Calculated properties

Task: estimate the r2SCAN meta-GGA result for the (1 0 1) facet of AgInMg<sub>2</sub>S<sub>4</sub> [I-42m, #121] (terminated by a half-occupied layer of Ag, with S beneath).
Answer: surface energy γ 0.6 J m-2

Task: estimate the r2SCAN meta-GGA result for the point defect V<sub>Sn</sub><sup>0</sup> in Mg<sub>2</sub>P<sub>4</sub>SiSn [I-4, #82] (Sn-rich growth conditions) (remark: ends as P on Sn's site beside a vacancy of P).
Answer: change in total magnetization 0.0 μB

Task: estimate the HSE06 hybrid DFT result for the (1 0 0) facet of Ca<sub>6</sub>HfO<sub>8</sub> [Fm-3m, #225] (Ca<sub>2</sub>HfO<sub>4</sub>-terminated, with O beneath, from the bulk band edges).
Answer: electron affinity χ -0.1 eV

Task: estimate the r2SCAN meta-GGA result for a neutral Au vacancy in EuAuIn [Pnma] (Au-rich).
Answer: energy of formation 1.9 eV